Simulation summary

Crystal	Space group	Functional	Electrons per atom (filled shells, H 1s)	Band centre from the valence band top (filled shells, H 1s) [eV]
C4H6AgN3	Pna21	r2SCAN+rVV10	0.7	-5.90